crystal	symmetry	theory	work function Φ [eV]
zirconium monogermanide(010) slab	Cmcm	DFT-r2SCAN	4.4
Fe3Co4Ge2(11-20) slab	P-3m1	DFT-r2SCAN	4.8